hybrid DFT (HSE06) gives Ge4 S6 Si1 (Cc) a calculated band gap of 2.18 eV.
DFT (r2SCAN) gives an Al2 Be1 N4 Si1(110) slab (Pc) (remark: may be polar) a surface energy of 2.38 J/m².
DFT (r2SCAN) predicts that B3 Si1 (Imma) has a volume of 10.2 Å³ per atom.
DFT (r2SCAN) gives a Co3 Si1(0001) slab (P6$_{3}$/mmc) a work function of 4.95 eV.
hybrid DFT (HSE06) gives K2MoS4 (Pnma) a calculated band gap of 2.09 eV.
r2SCAN+rVV10 predicts that Cd5 O1 S4 (P2$_{1}$) has a shear modulus of 16 GPa and a Young's modulus of 44 GPa.
DFT (r2SCAN) gives Cd2 Sb4 Sr3 (C2/m) a density of 5.62 g/cm³, an energy above competing phases of 6 meV/atom, a cohesive energy of 2.86 eV/atom and a states at Fermi level of 0.13 per eV per atom.
DFT (r2SCAN) gives Ge1 Lu1 Ru1 (Pnma) an energy of formation of -0.76 eV per atom.
DFT (r2SCAN) predicts that an Al1 Co1 F5(010) slab (Immm) has a surface energy of 0.79 J/m².
DFT (r2SCAN) gives CaGdO2 (I41/amd) an energy of formation of -3.04 eV per atom.
r2SCAN+rVV10 gives Ag1 P2 S6 V1 (P1) a shear modulus of 19 GPa and a Young's modulus of 48 GPa.
derived from the RPA on formation and cohesion (on r2SCAN's orbitals) gives Fe1 Ir4 (I4/m) a heat of formation per weight by the RPA of 0.06 kJ/g.